Formula & Symmetry & Functional & Result \\
\hline
Rb3MoCl6 & R-3 & r2SCAN+U & largest atom-resolved magnetic moment 2.17 μB; μ_0M_s 0.11 T; energy change from FM to the most stable non-FM ordering 0.0 meV per magnetic atom \\
Cl$_2$F$_5$Fe$_2$Rb & No. 139 & r2SCAN+rVV10 & bulk modulus K 32 GPa \\
AlMgY & No. 189 & DFT-r2SCAN & modulus of rigidity (G) 48 GPa; Young's modulus 113 GPa \\
BaCuP$_3$Si$_2$ & No. 11 & DFT-r2SCAN & net magnetic moment μ 0.00 μB/atom \\
TaTe2 & C2/m & r2SCAN+rVV10 & layer exfoliation energy 32.3 meV/Å^2 \\
AgKSe$_2$ & No. 47 & DFT-r2SCAN & mass density 4.30 g cm⁻³; energy above the lowest-energy combination of other phases 65 meV per atom; atomisation energy per atom 2.79 eV atom⁻¹; Fermi-level density of states 0.23 per eV per atom \\
Li7PaO6 & R3 & r2SCAN+rVV10 & average volume per atom 10.2 Å^3/atom \\
BaRb$_4$S$_3$ & No. 63 & r2SCAN+rVV10 & mass density 2.50 g cm⁻³; energy above the lowest-energy combination of other phases 161 meV per atom; atomisation energy per atom 3.22 eV atom⁻¹ \\